First-principles data

At the revTPSS level, α-strontium metasilicate shows a calculated band gap of 4.90 eV.
At the OFR2 level, rutile zinc difluoride in P4₂/mnm shows a calculated band gap of 3.52 eV. In the lab, ZnF2 (P42/mnm) shows a band gap of 7.0 eV.